r2SCAN predicts that Zr2Co2Al (Immm) has an average DOS within approximately ±0.2 eV of the Fermi level of 0.857 states/eV per atom.
LDA gives tantalum tungsten selenide (TaWSe4) (Pmma, No. 51) an average DOS within approximately ±0.4 eV of the Fermi level of 0.492 states/eV per atom.
rVV10 gives CaGe2P2 (R-3m) an average DOS within approximately ±0.2 eV of the Fermi level of 0.060 states/eV per atom, a VRH shear modulus G of 35.50 GPa, a VRH-averaged elastic modulus E of 85.50 GPa, a second-order elastic constant C11 of 117.8 GPa, a second-order elastic constant C12 of 32.43 GPa and a second-order elastic constant C13 of 24.69 GPa.
r2SCAN+rVV10 gives a neutral O monovacancy (V_O) (site 4 of 4) in HFeO2 (P1, No. 1) (32-atom cell, chemical potentials of the pure elements) an energy of formation of 4.05 eV.